{"compound": "TiCu₂Al₄", "space_group": "No. 160", "system": "molybdenum at the titanium position (Mo(Ti)), 1 in 4", "method": "vdW-DF3-opt2", "DOS near EF (about ±0.4 eV) [states/eV per atom]": 0.487}
{"compound": "Cr₄Ga", "space_group": "No. 87", "system": "vanadium at the chromium position, 5% V", "method": "mBEEF", "remark": "doubtful: the average over energy may be far from the value at the Fermi level itself, and can even change the other way", "DOS near EF (about ±0.4 eV) [states/eV per atom]": 0.665}
{"compound": "MnSn2", "space_group": "I4/mcm", "system": "Nb substituting for Mn, 1 in 8", "method": "PBEsol", "DOS near EF (about ±0.4 eV) [states/eV per atom]": 0.610, "near-EF spin polarization [%]": -20.45, "net magnetic moment of the simulation cell (spin only) [μB]": 14.2, "highest spin magnetic moment among all atomic sites [μB]": 2.645}
{"compound": "La₂Mn₅B₄", "space_group": "No. 69", "method": "PBEsol", "DOS near EF (about ±0.4 eV) [states/eV per atom]": 0.710, "near-EF spin polarization [%]": -44.05, "highest spin magnetic moment among all atomic sites [μB]": 1.975}
{"compound": "AgAl", "space_group": "No. 166", "system": "cadmium at the aluminum position (Cd(Al)) (next to 3 Ag and 9 Al), 1 in 16", "method": "LDA", "DOS near EF (about ±0.4 eV) [states/eV per atom]": 0.296}
{"compound": "Ba₃Cr₂O₈", "space_group": "No. 166", "method": "PBEsol", "DOS near EF (about ±0.4 eV) [states/eV per atom]": 0.398, "near-EF spin polarization [%]": 97.96, "highest spin magnetic moment among all atomic sites [μB]": 0.756}
{"compound": "Bi3Te4", "system": "I substituting for Te (6-fold site) in a sheet, 25% I", "method": "PBEsol", "remark": "doubtful", "DOS near EF (about ±0.4 eV) [states/eV per atom]": 0.536}
{"compound": "ZnGaSnSb₃", "space_group": "No. 44", "system": "neutral antimony on the tin site (Sb(Sn)), 30-atom cell", "method": "MS-B86bl", "DOS near EF (about ±0.4 eV) [states/eV per atom]": 0.132}